Simulation summary

compound  case  theory  remark  calculated gap of the thin slab with its surface states (after the step, with any gaseous product gone) [eV]  highest occupied level of the slab (after the step, with any gaseous product gone, relative to vacuum) [eV]  lowest unoccupied level of the slab (after the step, with any gaseous product gone, relative to vacuum) [eV]
β-phase Si<sub>3</sub>N<sub>4</sub>(0001) at coverages of 6.0 NH<sub>2</sub> nm⁻² and 6.0 NH nm⁻²  reaction N-TaCl4* + N2H4 → N-TaCl3(NHNH2)* + HCl (co-reactant's ligand exchange; following N-H* + TaCl5 → N-TaCl4* + HCl; the grafted Ta is bonded to one N of the surface; one surface proton has also moved), cell area 1.50 nm²  HSE06-D3(BJ)//r²SCAN+rVV10  other bonds change too  2.91  -5.93  -3.02